Formula & Symmetry & Functional & ΔE$_f$ [eV atom⁻¹] & experiment \\
\hline
LN & #136 & r²SCAN & -2.4 & LiNbO3 (hexagonal, R3c): formation enthalpy -1365.2 kJ/mol (298 K) \\
K$_7$CaYFe & #166 & r²SCAN & 0.1 & - \\
FeScSbO$_6$ & #163 & GGA-PBE & -1.9 & - \\
lead metagermanate & #148 & r²SCAN & -1.6 & - \\